With GGA-PBEsol, we obtain for a neutral aluminum-on-rhodium antisite (Al_Rh) in Al4LaPd2Rh in R-3m (supercell of 32 atoms) an average DOS within approximately ±0.4 eV of the Fermi level of 0.469 states/eV per atom.
With BEEF-vdW, we obtain for an arsenic-on-tantalum substitution (As_Ta) in θ-tantalum mononitride in P-6m2 (1 in every 18 substituted) an average DOS within approximately ±0.4 eV of the Fermi level of 0.108 states/eV per atom.
With r2SCAN+SOC, we obtain for a neutral Ti-on-Ga antisite in Ti2Ru3Ga in P-3m1 (36-atom cell) an average DOS within approximately ±0.4 eV of the Fermi level of 0.475 states/eV per atom.
Calculations on Co3Hf12Pt in Fm-3 with r²SCAN yield an average DOS within approximately ±0.4 eV of the Fermi level of 1.172 states/eV per atom.
With r2SCAN+rVV10, we obtain for GeNi2SiTi2 in Pmc21 an average DOS within approximately ±0.4 eV of the Fermi level of 0.477 states/eV per atom.
Calculations on a germanium-on-silicon substitution (Ge_Si) (site 1 of 2) in AgCaLaSi3 in Fmmm (1 in every 12 substituted) with r2SCAN+SOC yield an average DOS within approximately ±0.4 eV of the Fermi level of 0.348 states/eV per atom.
With HSE, we obtain for W4Re3MoSn4 in Amm2 an average DOS within approximately ±0.4 eV of the Fermi level of 0.307 states/eV per atom.
Calculations on Au3CuLa2 in Pmm2 with HSE yield an average DOS within approximately ±0.4 eV of the Fermi level of 0.567 states/eV per atom.
Calculations on a hafnium-on-zirconium substitution (Hf_Zr) (next to 4 Mg and 8 Zr) in MgZnZr4 in P4/mmm (1 in every 16 substituted) with r²SCAN (remark: doubtful: it relaxed to a cell whose proportions differ from the given one's by over 8%) yield an average DOS within approximately ±0.4 eV of the Fermi level of 0.835 states/eV per atom.
Calculations on GaIn2Sb3 in C2/m with rMS-RPBEl yield an average DOS within approximately ±0.4 eV of the Fermi level of 0.597 states/eV per atom.
Calculations on Hf4Ir3Cu in I4/mmm with r²SCAN yield an average DOS within approximately ±0.4 eV of the Fermi level of 0.547 states/eV per atom.
Calculations on a gallium-on-tin substitution (Ga_Sn) (site 2 of 4) in Ge5Si3Sn4 in Cm (12.5% Ga doping) with AM05 yield an average DOS within approximately ±0.4 eV of the Fermi level of 0.134 states/eV per atom.
Calculations on a neutral iridium monovacancy (V_Ir) (13-fold site) in InIr4Y5 in P4/mmm (supercell of 40 atoms) with GGA-PBEsol yield an average DOS within approximately ±0.4 eV of the Fermi level of 0.538 states/eV per atom.
Calculations on a zirconium-on-barium substitution (Zr_Ba) in BaCuSn in P4/nmm (1 in every 8 substituted) with GGA-PBEsol yield an average DOS within approximately ±0.4 eV of the Fermi level of 0.559 states/eV per atom.
Calculations on a neutral native germanium interstitial (Ge_i) in Ge5La2Pd3 in C2/c (supercell of 40 atoms) with HSEsol yield an average DOS within approximately ±0.4 eV of the Fermi level of 0.275 states/eV per atom.
Calculations on a cadmium-on-magnesium substitution (Cd_Mg) in As3MgRh6Si in P-6m2 (25% Cd doping) with HSE yield an average DOS within approximately ±0.4 eV of the Fermi level of 0.320 states/eV per atom.
Calculations on a neutral germanium monovacancy (V_Ge) in BFe6Ge2 in P-62m (supercell of 27 atoms) with vdW-DF-cx yield an average DOS within approximately ±0.4 eV of the Fermi level of 0.761 states/eV per atom, a spin polarization near the Fermi level of -31.58 %, a total spin magnetic moment of the cell of 37.15 μB and a largest single-site spin moment (m_max) of 2.322 μB.
With r²SCAN, we obtain for Au4Ga3Sn3 in P3m1 (remark: doubtful) an average DOS within approximately ±0.4 eV of the Fermi level of 0.338 states/eV per atom.
Calculations on GePt4Si3Y2 in P-4m2 with r²SCAN yield an average DOS within approximately ±0.4 eV of the Fermi level of 0.444 states/eV per atom.
Calculations on Ge2Hf3Ni2Si2 in Cm with r2SCAN+rVV10 yield an average DOS within approximately ±0.4 eV of the Fermi level of 0.360 states/eV per atom and a mixing energy relative to Hf3Ni2Si4 and Hf3Ni2Ge4 in the C2/m structure of 10.07 meV/atom.
Calculations on CaP2Pd2 in P2/m with optPBE-vdW yield an average DOS within approximately ±0.4 eV of the Fermi level of 0.384 states/eV per atom.
With MS-PBEl, we obtain for a neutral gallium monovacancy (V_Ga) (site 2 of 2) in CaGa4 in P-1 (supercell of 25 atoms) an average DOS within approximately ±0.4 eV of the Fermi level of 0.311 states/eV per atom.
With GFN1-xTB (tight binding), we obtain for a beryllium-on-oxygen substitution (Be_O) (site 1 of 3) in γ-trititanium pentaoxide in C2/c (1 in every 20 substituted) an average DOS within approximately ±0.4 eV of the Fermi level of 1.575 states/eV per atom.
Calculations on AlB2-type yttrium diboride in P6/mmm with r2SCAN+rVV10 yield an average DOS within approximately ±0.4 eV of the Fermi level of 0.293 states/eV per atom.